First-principles data

Co substituting for Al at the coincidence interface of RuAl(110) with Ti-terminated TiN(111), most stable site, one solute atom per 1.64 nm², matched at 13:21 surface cells, rotated by 11.3°, TiN strained by 1.7% and -1.2% / r2SCAN meta-GGA (remark: an idealized interface, with no sites tried inside the TiN) / minimum Co-Ti distance from the solute 2.47 Å / minimum Co-Ru distance from the solute 2.50 Å / minimum Co-Al distance from the solute 2.89 Å / Bader charge on the Co solute atom -0.01 e / Hirshfeld spin moment of the Co solute 1.94 μ_B / volume of the Voronoi polyhedron around the Co solute 13.8 Å3